We ran r2SCAN+rVV10 on a Br atom (bonded to H, and to 2 W of the surface) of intact adsorbed HBr on uncovered (110) face of tungsten (coverage = 0.88/nm2) (remark: at best metastable, as a reacted form is lower) and found that its bonded Br–H distance is 1.48 Å, its smallest r(Br–W) to a substrate atom is 2.74 Å, its Br-W bond length to surface (max) is 2.78 Å and its z − z(top heavy atom of the adsorbate-free surface) is 2.4 Å.
When a Br atom (bonded to H, and to Ti of the surface) of intact adsorbed HBr on bare anatase TiO2(101) (coverage 0.86 per nm²) is calculated with r2SCAN+rVV10 (remark: at best metastable, as a reacted form is lower), the bonded Br–H distance is 1.42 Å, the length of the Br-Ti bond to the substrate is 3.02 Å and the z − z(top heavy atom of the adsorbate-free surface) is 2.0 Å.